First-principles data

At the PBEsol ΔSCF on r²SCAN+rVV10 geometries level, a C atom (in C12H33HfN4; bonded to 3 H and C; C-C 1.53 Å; one of 3 alike) of reacted Hf(NEtMe)4 (turned into C12H33HfN4 (with H from the slab, on O)) on SiO2 (amorphous, 4.1 surface OH per nm²) (coverage 0.69 per nm²) (remark: its lab check passed, but had no case like this; one small patch, and a learned potential made the glass; the surface is metastable, as it has a lower form; other products may be lower) shows a C 1s binding energy (referenced to the vacuum level of the adsorbate-free surface, calibrated to one measured line) of 289.55 eV.